r²SCAN molecular dynamics run on chlorinated monoclinic HfO2(-111) with 2.3 terminal and 6.9 bridging Cl per nm², recoil ejection of HfCl3 from the surface, collective kick of the HfCl3 unit (shared ligands in) along the surface normal, outward, 4 Hf–O and 5 Cl–Hf bonds to the surface, Hf at −2.16 Å relative to the highest atom, 1.31 nm² cell, 0 K (remark: not checked against measurements; may be off, as the trajectory didn't conserve energy well) finished: estimated outward kinetic energy Ek retained by HfCl3 after ejection by a recoil of 17.21 eV = 0.70 eV